First-principles data

formula; space group; system; theory; result; observed
zinc blende ZnTe; -; -; SevenNet-l3i5 (machine-learned potential); compression modulus 45 GPa; bulk modulus = 51 GPa (cubic ZnS type, mean cation polyhedral modulus, equals crystal's by symmetry)
HgBe₃S₂Se₂; P3m1; -; DFT-PBEsol; V/N 18.0 Å^3/atom; -
ordered ZrSe₁.₅S₁.₅; -; 2D sheet; DFT-PBE; lowest optical-branch frequency at the BZ center (negative for an imaginary mode) 15.86 1/cm; -
Li₂AuAgCd₄; R3m; -; DFT-PBEsol; enthalpy of formation -0.24 eV per atom; -
wurtzite CdS; P63mc; -2.4% biaxial strain in the (11-20) plane; Stillinger-Weber (force field); "E(ε) − E(0) 12.24 meV/atom; direction-averaged in-plane stress σip (positive for tension) -3.361 GPa"; -
CoNi₃Si₈; P4/mmm; -; DFT-PBE; average DOS within approximately ±0.4 eV of the Fermi level 0.219 states/eV per atom; -
AlInGa₆Sb₆As₂; Imm2; -1.6% uniaxial strain along [010]; PET-OMat-S+D3(BJ) (machine-learned potential); V/N 28.0 Å^3/atom; -
ordered Ta₀.₂₅Nb₀.₇₅Bi; Pmm2; -; DFT-PBEsol; V/N 22.5 Å^3/atom; -